Computed values

the surface reaction Ta(NH)Br* → TaBr* + NH* on the N termination of ε-phase TaN(101̄1) was studied in rev-vdW-DF2 (remark: the saddle has no imaginary mode on a rigid slab), where its Ta-N bond length in the transition state (breaking bond) equals 3.22 Å, its transition-state net Bader charge of the adsorbate equals -0.34 e and its zero-point energy contribution to the forward activation barrier equals -0.02 eV.